{"formula": "nickel tungsten oxide (NiWO4)", "sg": "P21/c", "case": "(010) facet, t_film = 4.7 Å", "xc": "HSE06 hybrid DFT", "electron affinity (EA) [eV]": 4.59}
{"formula": "ScCuOS", "sg": "R-3m", "case": "(11-20) surface, 7.2 Å film", "xc": "HSE06 hybrid DFT", "electron affinity (EA) [eV]": 3.39}
{"formula": "ThSrBr6", "case": "I_Br center (next to 2 Th) in a sheet, 1-in-24 replacement", "xc": "r2SCAN meta-GGA", "remark": "doubtful", "electron affinity (EA) [eV]": 4.08}
{"formula": "NaMg2AlSe4", "sg": "I-42m", "case": "(100) surface, 15.7 Å film", "xc": "r2SCAN+rVV10", "electron affinity (EA) [eV]": 3.80}
{"formula": "GaAg2BS4", "sg": "I-4", "case": "(100) facet, t_film = 13.7 Å", "xc": "HSE06 hybrid DFT", "electron affinity (EA) [eV]": 4.13}
{"formula": "Hg3CdTe4", "sg": "R3m", "case": "(11-20) facet, t_film = 4.6 Å", "xc": "DFT-LDA", "electron affinity (EA) [eV]": 3.58}
{"formula": "KRbBrI", "sg": "P4/mmm", "case": "(110) facet, t_film = 6.9 Å", "xc": "HSE06+D3(BJ)", "electron affinity (EA) [eV]": 1.44}
{"formula": "InZnPS", "sg": "R3m", "case": "(11-20) facet, t_film = 12.0 Å", "xc": "DFT-LDA", "electron affinity (EA) [eV]": 4.30}
{"formula": "indium sesquitelluride (In2Te3)", "sg": "R-3c", "case": "(0001) facet, t_film = 10.0 Å", "xc": "HSE06 hybrid DFT", "electron affinity (EA) [eV]": 5.22}
{"formula": "BiCuBaSe3", "sg": "P21/m", "case": "(010) facet, t_film = 8.3 Å", "xc": "r2SCAN meta-GGA", "electron affinity (EA) [eV]": 3.18}
{"formula": "Hf5SSe9", "sg": "Cm", "case": "freestanding sheet, 1-layer slab", "xc": "HSEsol", "electron affinity (EA) [eV]": 4.90}
{"formula": "Ge2Si", "sg": "P-3m1", "case": "(10-10) facet, H-capped slab of thickness 10.3 Å", "xc": "r2SCAN meta-GGA", "electron affinity (EA) [eV]": 3.41}
{"formula": "antifluorite dilithium sulfide", "case": "(110) facet, t_film = 4.0 Å", "xc": "HSE06@PBE", "electron affinity (EA) [eV]": 1.62}
{"formula": "Zn2Cd3SeTe4", "sg": "I-4m2", "case": "(100) facet, t_film = 4.4 Å", "xc": "HSE06 hybrid DFT", "electron affinity (EA) [eV]": 3.31}
{"formula": "MnPbBr4", "sg": "P2/m", "case": "freestanding sheet, 2 monolayers", "xc": "HLE16", "electron affinity (EA) [eV]": 5.35}
{"formula": "AgHS", "sg": "Ama2", "case": "(110) surface, 8.6 Å film", "xc": "DFT (PBEsol)", "electron affinity (EA) [eV]": 3.74}